Simulation summary

1. methylated amorphous SiO2 (a model of SiOCH), with 2.8 Si-CH3 and 1.4 OH per nm², reaction O-H* + AlCl3 → O-AlCl2* + HCl, 1.45 nm² cell, gas at 10 Pa: transition-state theory on optB88-vdW//r2SCAN+rVV10 (remark: not checked against measurements; one patch of a glass that a learned potential made; the slab may have a lower form) Arrhenius activation energy for desorption of the gaseous product at 250 °C 0.41 eV, decadic logarithm of the rate constant for release of the gaseous product from the surface in s⁻¹ at 250 °C 11.7